one-shot HSE06 on r2SCAN+rVV10 orbitals and geometries gives a free-standing (-111) film of 5 cation layers cut from monoclinic (P21/c) HfO2 (with 4 × (O replaced by NH) on each face per 44 Å² cell) (remark: not checked against measurements; sensitive to the arrangement of H; the k-mesh can miss a band edge) an electron affinity (from the bulk band edge, mean of both faces) of -0.12 eV.

HSE06 on r2SCAN+rVV10 geometries predicts that a free-standing Hf<sub>0.5</sub>Zr<sub>0.5</sub>O<sub>2</sub> slab (parent phase: polar orthorhombic Pca21, orientation: (111), cation layers: 3) (polar axis [001], Hf planes alternating with Zr planes, O → 2 F substitution at a coverage of 4 per 45 Å² on each surface) (remark: not checked against measurements; it may have no barrier to the lower form; only metastable; the k-mesh can miss a band edge) has an electron affinity (from the bulk band edge, polarization's negative face) of 5.19 eV.